Simulation summary

formula, space group, system, theory, remark, result
Ba2Co3O5, Immm, -, PBEsol, -, mean atomic volume 13.1 Å³/atom
orthorhombic MgSiN2, Pna21, at 4 GPa, r2SCAN, -, electron effective mass m* 0.37 m₀
La1 Ni1 Sb2, "P4/nmm, #129", -, PBEsol+DMFT, -, theoretical energy band gap 0.00 eV
Cr1 Na6 S4, "P63mc, #186", spin polarization neglected, PBEsol, -, mean atomic volume 21.5 Å³/atom
Al1 Ga1 N3 Sc1, "P3m1, #156", -, PBEsol, -, Debye temperature ΘD from the average sound velocity 807.2 K
S1 Se1 Si1, "P4/mbm, #127", -, LAK, doubtful: it includes the strain energy of another functional's geometry, formation enthalpy 0.54 eV per atom
Mg2 S4 Si1, "P-3m1, #164", -2% [11-20] uniaxial strain, HSE06, -, theoretical energy band gap 3.35 eV
Ca2 Lu1 Ni7 P3, "I-4m2, #119", at the lattice parameters of Ca2LuPt7P3, PBEsol, -, average nearest-neighbor distance 2.510 Å; first-shell ⟨d⟩ at the Ni site 2.577 Å